First-principles data

Ta<sub>5</sub>Fe intermetallic (P4/mmm, tetragonal), (110) facet, 4.5 Å film; HISS (remark: doubtful: it includes the strain energy of another functional's geometry); surface formation energy: 2.8 J m-2
Mg<sub>2</sub>Pt intermetallic (I4/mcm, tetragonal), (101) facet, 18.9 Å film; PBEsol (remark: doubtful); electronic density of states near the Fermi level (within about 0.2 eV): 0.336 states/eV per atom
PbSnSSe(10-10) surface (R-3m, rhombohedral), 6.0 Å film; HSE06; calculated VBM–CBM gap: 1.2 eV
strontium tin telluride (SrSn<sub>2</sub>Te<sub>3</sub>) (Pmc2<sub>1</sub>, orthorhombic), neutral Te-on-Sn antisite defect (6-fold site), 24-atom cell; TASK; total magnetic moment per cell: 2 μB; largest on-site spin moment: 0.516 μB